nickel disilicide (P3̄m1), (0001) facet, 21.2 Å thin film; SevenNet-l3i5 (machine-learned potential); surface energy σ: 1.15 J/m²
4H-germanium (P6₃/mmc), (101̄0) facet, H-passivated thin film, t = 6.9 Å; HSE; calculated bandgap energy: 1.68 eV
ordered AlAs₀.₅Sb₀.₅ (P3m1), (112̄0) facet, 8.4 Å thin film; r²SCAN; E_vac − E_VBM: 5.39 eV
KMgSb (P4/nmm); PET-OMat-S (machine-learned potential); E_form: -0.58 eV atom⁻¹
Cd₂ZnSTe₂ (P3m1); PET-MAD-S 1.6 (machine-learned potential); E_form: -0.63 eV atom⁻¹
Ti3CN2 (P-3m1), neutral N interstitial, 24-atom cell, from the pure elements; MACE-MPA-0 (machine-learned potential); E_f: 2.93 eV
alpha-tungsten diphosphide, (110) facet, 11.6 Å thin film; GGA-PBEsol; surface energy σ: 1.60 J/m²
La₂Cu₂In (P4/mbm); GGA-PBE; average DOS within approximately ±0.2 eV of the Fermi level: 0.776 states/eV per atom